Simulation summary

* Na3TaO4 (space group Pmn21): DFT (r2SCAN) mass density 4.17 g/cm3, energy relative to competing phases 72 meV/atom, cohesion energy 5.26 eV/atom
* hexagonal YIr$_{3}$ (space group P6$_{3}$/mmc): DFT (r2SCAN) mass density 15.78 g/cm3, energy relative to competing phases 1 meV/atom, cohesion energy 7.01 eV/atom, DOS at the Fermi level 0.77 per eV per atom
* tetragonal Mg$_{2}$HfO$_{4}$ (space group P4$_{1}$22): r²SCAN+rVV10 mass density 5.98 g/cm3, energy relative to competing phases 63 meV/atom, cohesion energy 6.44 eV/atom
* monoclinic CuMg$_{30}$BSe$_{32}$ (space group C2): HSEsol mass density 3.42 g/cm3, energy relative to competing phases 52 meV/atom
* tetragonal Ba$_{2}$HgSe$_{2}$ (space group P4$_{2}$/mcm): r²SCAN+rVV10 mass density 5.98 g/cm3, energy relative to competing phases 119 meV/atom, cohesion energy 3.92 eV/atom
* orthorhombic Na$_{4}$LiInO$_{4}$ (space group Pmmn): DFT (r2SCAN) mass density 3.27 g/cm3, energy relative to competing phases 57 meV/atom, cohesion energy 3.57 eV/atom
* BaSn(BO3)2 (space group R-3): DFT (r2SCAN) mass density 4.80 g/cm3, energy relative to competing phases -17 meV/atom, cohesion energy 6.08 eV/atom
* monoclinic Sc$_{4}$Hf$_{7}$N$_{12}$ (space group C2/m): DFT (r2SCAN) mass density 9.69 g/cm3, energy relative to competing phases 25 meV/atom, cohesion energy 7.15 eV/atom, DOS at the Fermi level 0.18 per eV per atom
* Mg3Pt17Ga4 (space group Pmmm): DFT (r2SCAN) mass density 16.91 g/cm3, energy relative to competing phases 28 meV/atom, cohesion energy 5.29 eV/atom, DOS at the Fermi level 0.53 per eV per atom
* cubic Sc$_{26}$Zn$_{27}$ (space group Pm$\bar{3}$m), NSP calculation: DFT (r2SCAN) mass density 4.92 g/cm3, cohesion energy 3.10 eV/atom, DOS at the Fermi level 0.758 per eV per atom
* orthorhombic CsNi$_{30}$Sn$_{6}$Te$_{12}$ (space group Cmmm): r²SCAN+rVV10 mass density 6.89 g/cm3, energy relative to competing phases 26 meV/atom, cohesion energy 4.28 eV/atom, DOS at the Fermi level 0.47 per eV per atom
* tetragonal ZnAl (space group P4/nmm): DFT (r2SCAN) mass density 5.07 g/cm3, energy relative to competing phases 20 meV/atom, cohesion energy 2.51 eV/atom, DOS at the Fermi level 0.27 per eV per atom
* trigonal Hf$_{4}$Zr$_{2}$TlPbB$_{10}$ (space group P3m1): DFT (r2SCAN) mass density 10.55 g/cm3, energy relative to competing phases 46 meV/atom, cohesion energy 6.64 eV/atom, DOS at the Fermi level 0.19 per eV per atom
* cubic Be$_{7}$C$_{2}$N$_{2}$ (space group Fd$\bar{3}$m): DFT (r2SCAN) mass density 2.58 g/cm3, energy relative to competing phases 82 meV/atom, cohesion energy 5.29 eV/atom
* cubic Li$_{4}$Pb$_{12}$SiO$_{16}$ (space group I$\bar{4}$3m): DFT (r2SCAN) mass density 8.55 g/cm3, energy relative to competing phases 188 meV/atom, cohesion energy 4.15 eV/atom
* tetragonal Ba$_{4}$LaAsS$_{4}$ (space group I4/m): r²SCAN+rVV10 mass density 4.63 g/cm3, energy relative to competing phases 53 meV/atom, cohesion energy 5.12 eV/atom